formula & symmetry & case & method & remark & result \\
\hline
C & Fd$\bar{3}$m, cubic & substitutional In, lowest-energy configuration for each charge state & DFT (r2SCAN) & - & (+1/0) defect level above the top of the valence band 0.38 eV; d(E$_{T}$ − E$_{V}$)/dp, +1/0 level 1 meV/GPa; pressure coefficient of the energy separation from the (+1/0) level up to the CBM 4 meV/GPa \\
LiLaSn2 & Cmcm & r2SCAN structure, axes c < a < b & PBEsol + Boltzmann transport with a constant mean free path & the same calculation in r2SCAN missed its lab check; so anisotropic that a polycrystal's value can lie far from the mean & ordinary Hall coefficient R$_{0}$ at 295 K in a weak field parallel to a (negative for electron-like carriers) -23.6 ×10⁻¹⁰ m³/C; low-field Hall coefficient R$_{0}$ for H ∥ b at T = 295 K 2.14 ×10⁻¹⁰ m³/C; weak-field ordinary Hall constant at 295 K for a c-axis field (positive if hole-like) -19.2 ×10⁻¹⁰ m³/C; orientation-averaged normal Hall coefficient at 295 K (low field, negative for n-type conduction) -13.5 ×10⁻¹⁰ m³/C \\
diamond-cubic Ge & - & lattice vacancy adjacent to F at an interstitial site, M$_{tot}$ = 0 μ_B at q = +1, M$_{tot}$ = 1 μ_B at q = 0 & DD-r2SCAN & - & mass-weighted displacement ΔQ between charge states +1 and 0 3.61 amu^½ Å; ΔR$_{max}$ between charge states +1 and 0 0.35 angstrom \\
Co-doped 2H-WS$_{2}$ monolayer (free-standing) with Co replacing W and a neighbouring adsorbed H atom & - & - & hybrid DFT (HSE06) & the spin is unsure; may be a broken-symmetry spin state; such sites, shapes and spins missed their lab check & total spin magnetization for charge state 0 0.0 μ_B \\
SiO2 on Si(001) under 1.5% biaxial tension & - & Si atom (bonded to 3 O at 1.64 to 1.65 Å and 1 Si at 2.42 Å; 1.5 Å from the defect's centre; 1.3 Å into the amorphous SiO2 from the interface) at an O vacancy (charge 0; 2.6 Å into the amorphous SiO2 from the interface) in a stack & r2SCAN ΔSCF on HSE06 geometries & atoms' shifts narrowly missed their lab check; one small model of the interface; the frozen core made Si's shifts 12% too large in test molecules & ΔBE (Si 2p, same atom, with defect minus without) -0.69 eV \\
GaN in the flat-layer P6_3/mmc-type hexagonal structure (planarity imposed), with Zn on 16.7% and Zr on 16.7% of cation sites & - & fully relaxed Ga$_{32}$Zn$_{8}$Zr$_{8}$N$_{48}$ supercell, one special quasi-random structure & HSE06 on r2SCAN+rVV10 geometries & not checked against measurements & ΔE$_{VBM}$ with respect to the wurtzite phase (aligned at anion sites) 0.33 eV; CBM offset from the wurtzite phase with alignment at the anions 0.04 eV \\
InGaZnO$_{4}$ in the amorphous phase & - & In atom (bonded to 6 O at 2.13 to 2.52 Å), pristine structure from quench run 1 & DFT (r2SCAN) & such values missed their lab check, which had only other elements; a learned potential made the glass & nuclear quadrupole interaction constant C_Q(¹¹⁵In) 167 MHz; asymmetry η$_{Q}$ of the quadrupole coupling tensor 0.59 \\
amorphous MoO3 with 4.1 OH per nm² (a model of molybdenum's native oxide) & - & reaction RuO4 → RuO4 (which only trades O with the surface, and is left with no bond to it), 1.46 nm² cell & r2SCAN+rVV10 & this method missed its lab check on barriers; from a constrained structure, not a true saddle; one patch of a glass that a learned potential made & reaction barrier from the adsorbed state 1.11 eV; saddle-point energy relative to the isolated reactants 0.52 eV \\
C substituting for Si at the (211) twin boundary in C11b WSi2 & - & one solute atom per 0.85 nm² & DFT (r2SCAN) & not checked against measurements & solute-induced change in the work of separation per solute atom in the Rice-Wang model, lowest-energy site on either fracture surface (negative = embrittling) 0.19 eV; segregation-induced change in ideal work of fracture per unit area, solute at its most stable site on either fracture surface 0.04 J m⁻²; segregation energy at the free surface for the solute in its preferred site on either fracture surface, zero at a substitutional site in bulk WSi$_{2}$ (negative = segregates) -1.67 eV \\
[Ru(H$_{2}$O)$_{6}$]^3+ + C$_{4}$H$_{4}$O$_{6}$^2- = [Ru(C$_{4}$H$_{4}$O$_{6}$)(H$_{2}$O)$_{4}$]^+ + 2 H$_{2}$O (aqueous) & - & ligand, in any protonation state: L-tartrate & ωB97M-V/SMD//B3LYP-D4 with 12 explicit outer waters & this method missed its lab check; the method's mean absolute error on like measurements is 1.8 log units & log₁₀ K$_{bind}$ (25 °C) 11.4; standard molar Gibbs energy of reaction at 25 °C -65.2 kJ mol⁻¹ \\
V_O + 2 N (replacing 2 O beside the vacancy) near the a-InGaZnO$_{4}$/a-SiO$_{2}$ interface (model no. 2) & - & 1.3 angstroms inside the InGaZnO$_{4}$ (amorphous) from interface 2 & HISS & one site in one model; a metastable level in HSE06; the same calculation in HSE06 missed its lab check & trap energy E$_{T}$ − E$_{V}$ for the +2/+1 transition, with respect to the a-InGaZnO$_{4}$ valence band 1.83 eV; trap energy E$_{T}$ − E$_{V}$ for the +1/0 transition, with respect to the a-InGaZnO$_{4}$ valence band 2.06 eV \\
GaN(0001) with 0.75 ML OH + 0.25 ML H$_{2}$O on the surface Ga atoms & - & reaction SiMe3(NMe2) → SiC5H15N(H)* (in which the surface's O-H bond parts, with what it took from the surface in brackets; SiMe3(NMe2) = (dimethylamino)trimethylsilane), 1.05 nm² supercell, gas pressure 10 Pa & transition-state theory on optB88-vdW//r2SCAN+rVV10 & r2SCAN+rVV10 missed its lab check on sticking probabilities; no saddle was found; the polar slab has an unscreened field; the product can fall back, so it assumes a further step that takes 1 s; the slab has a lower form & log10 of the site-normalised net rate (s⁻¹) at 150 °C, parallel reactions not considered -4.0; log10 of the site-normalised net rate (s⁻¹) at 250 °C, parallel reactions not considered -6.0; log10 of the site-normalised net rate (s⁻¹) at 350 °C, parallel reactions not considered -7.3; log10 of the site-normalised net rate (s⁻¹) at 450 °C, parallel reactions not considered -8.3 \\
amorphous In-Ga-O with In:Ga = 2:1 & - & O atom (bonded to 3 In; 3.03 Å from the defect) at an O vacancy (charge +2; the missing O was bonded to 1 In and 2 Ga; nearest metals Ga at 2.1 Å, In at 2.4 Å, Ga at 2.6 Å, In at 3.3 Å and In at 3.3 Å) & LAK on r2SCAN geometries & such values missed their lab check; a learned potential made the glass & electric quadrupole coupling constant C_Q of the O-17 nucleus 2.29 MHz \\
gas-phase reaction ReCp(CO)2(PEt3) → ReCp(CO)2 + PEt3 & - & - & ωB97M(2)//PBE0-D3(BJ) & not checked against measurements & enthalpy of bond dissociation at 298 K 317.6 kJ mol⁻¹ \\
zinc-blende SiGe & F-43m & interstitial B, an ordered alloy, net spin 0 μB at charge +1 and 1 μB at charge 0, in a metastable form at charge +1 & DD-r2SCAN & one charge is never the lowest (negative U); such values missed their lab check & spectral width of the emission at T = 0 K (h⁺ capture, initial q = 0) 0.14 eV \\
amorphous In-Ga-Zn oxide (In:Ga:Zn = 2:1:1) & - & O atom (bonded to 3 In and 1 Ga; 2.86 Å from the defect) at an O vacancy (charge 0; the missing O was bonded to 1 In, 1 Ga and 1 Zn; nearest metals Ga at 1.5 Å, In at 1.9 Å, Zn at 2.5 Å, Ga at 3.4 Å and Zn at 3.5 Å) & LAK on r2SCAN geometries & such values missed their lab check; a learned potential made the glass & electric quadrupole coupling constant C_Q of the O-17 nucleus 1.98 MHz \\
reactant complex of the gas-phase reaction Hf(N(CH3)2)3Cp + HOSiH2OSiH2OH → Hf(OSiH2OSiH2OH)(N(CH3)2)3 + CpH & - & singlet; second reactant: a molecular model of a pair of neighbouring silanols; surface modeled: silica & ωB97X-D3(BJ) & - & d(H–C) for the bond formed by the reaction 3.15 angstrom; Mayer bond index of the H-C bond that the reaction creates 0.00 \\
amorphous mixed oxide of indium, gallium and zinc in the atomic proportions 1:1:2 & - & In atom (neighbours O at 2.07, 2.12, 2.16, 2.26 and 2.40 Å; nearest metal Ga at 2.85 Å; 2.25 Å from the defect) at an O vacancy (charge +1; the missing O was bonded to 1 In and 2 Ga; nearest metals Ga at 1.8 Å, In at 2.3 Å, Ga at 3.0 Å, Zn at 3.1 Å and Ga at 3.4 Å) & LAK on r2SCAN geometries & a learned potential made the glass; it may ionize in a larger cell; this form is never the stable one in HSE06 & l = 0 component of the spin population in the atom's PAW augmentation sphere 0.035 electrons; p spin population ρ$_{p}$ inside the atom's PAW sphere 0.026 electrons; d-orbital spin population in the atom's PAW sphere 0.009 electrons \\
freestanding (110)-oriented cubic Fm-3m HfO$_{2}$ thin film with a thickness of 3 cation layers & - & bare slab, symmetry preserved & r2SCAN+rVV10 & not checked against measurements; keeps its phase only while its symmetry is held; the k-mesh can miss a band edge & ionization energy averaged over both surfaces 4.38 eV; EA (average of both surfaces) 1.73 eV; calculated energy band gap (counting any surface states) 2.65 eV \\
the aqueous equilibrium [Ga(H2O)6]³⁺ + C2H3N ⇌ [Ga(C2H3N)(H2O)5]³⁺ + H2O & - & ligand, in any protonation state: acetonitrile & DLPNO-CCSD(T)/CBS//B3LYP-D4 plus ωB97M-V/SMD solvation with no outer waters & the same calculation in ωB97M-V/SMD missed its lab check; the method's mean absolute error on like measurements is 9.5 log units & log₁₀ K$_{bind}$ (25 °C) -3.6 \\
initially bare Ni(111), after adsorbing 14.4 Cl per nm² & - & removal of one surface atom as NiCl2(g), 0.62 nm² cell & r2SCAN+rVV10 & not checked against measurements; a rebuilt layer, which a real surface needn't reach; an upper bound; its electronic state is in doubt & energy cost of removal at the easiest site found, with any ligands abstracted from the surface 2.12 eV \\
surface reaction MoO(NH)Cl(ads) → MoOCl(ads) + NH(ads) on Mo/N-terminated β-Mo$_{2}$N(001) & - & - & harmonic transition-state theory on optB88-vdW//rev-vdW-DF2 & the same calculation in rev-vdW-DF2 missed its lab check on barriers & log10 k$_{fwd}$ (s⁻¹) at 200 °C 4.2; log10 k$_{fwd}$ (s⁻¹) at 300 °C 5.7; log10 k$_{fwd}$ (s⁻¹) at 400 °C 6.7; 300 °C reverse rate constant per site at unit coverages, log10(k/s⁻¹) 2.0 \\
gaseous Zr2(C6H15NSi)2(NMe2)4 in the saturated vapor over solid Zr2(C6H15NSi)2(NMe2)4 (C6H15NSi has SMILES CC(C)(C)[Si](C)(C)[N-2]) & - & molecular solid, space group: P21/c, formula units per primitive cell: 2 & PBE0-D4//rev-vdW-DF2 & the same calculation in rev-vdW-DF2 missed its lab check on differences between like compounds; melting and decomposition are ignored; this method overstates metal-organics' vapor pressures, on average over tenfold; a very soft mode may overstate the entropy and pressure & equilibrium mole fraction at the temperature corresponding to a vapor pressure of 1 mmHg 1 \\
cleavage of the Si–O bond by H$_{2}$SO$_{4}$ in water for the Si(OSiH$_{3}$)$_{2}$F-OSiH$_{3}$ cluster model of SiO$_{2}$ & - & 1 M pre-complexed etchant, +3 explicit H2O, associative route & ωB97M-V/C-PCM//B3LYP-D4 & this method missed its lab check; the change with temperature is unreliable & log10 of the Eyring rate constant per bond (s⁻¹) at 80 °C and 1 M preassociated etchant -0.4; log10 of the Eyring rate constant per bond (s⁻¹) at 160 °C and 1 M preassociated etchant 0.1 \\